Crystal  Symmetry  Case  Method  ΔE_sub [eV]
GaTa5B2  Fmmm  substitutional carbon on the boron site (C_B), site fraction 1/8  PET-OMAD-S (machine-learned potential)  0.90